First-principles data

## LiCuVF7 [C2]
r2SCAN+U results
swelling with the Li, against the emptied crystal: -1.2 %
mean voltage for removing all the Li: 5.05 V
mean binding energy of the Li: 5.05 eV per atom
energy above rivals with all the Li removed: 32 meV per atom
energy above rivals once emptied of Li: 32 meV per atom

## LiInMo3O8 [P3m1]
r2SCAN+U results
swelling with the Li, against the emptied crystal: -2.2 %
mean voltage for removing all the Li: 3.31 V
mean binding energy of the Li: 3.31 eV per atom
energy above rivals with all the Li removed: 129 meV per atom
energy above rivals once emptied of Li: 129 meV per atom

## LiMn(CO3)2 [P-1]
r2SCAN+U results
swelling with the Li, against the emptied crystal: 2.8 %
mean voltage for removing all the Li: 4.52 V
mean binding energy of the Li: 4.52 eV per atom
energy above rivals with all the Li removed: 61 meV per atom
energy above rivals once emptied of Li: 61 meV per atom

## beta-LiFePO4
r2SCAN+U results
swelling with the Li, against the emptied crystal: 9.1 %
mean voltage for removing all the Li: 3.30 V
mean binding energy of the Li: 3.30 eV per atom
energy above rivals with all the Li removed: -22 meV per atom
energy above rivals once emptied of Li: -22 meV per atom

## LiZn2V3O8 [C2/m]
r2SCAN+U results
swelling with the Li, against the emptied crystal: 1.3 %
mean voltage for removing all the Li: 3.64 V
mean binding energy of the Li: 3.64 eV per atom
energy above rivals with all the Li removed: 60 meV per atom
energy above rivals once emptied of Li: 60 meV per atom

## LiNiPO4 [Cmcm]
r2SCAN+U results
swelling with the Li, against the emptied crystal: 5.8 %
mean voltage for removing all the Li: 5.06 V
mean binding energy of the Li: 5.06 eV per atom
energy above rivals with all the Li removed: 118 meV per atom
energy above rivals once emptied of Li: 118 meV per atom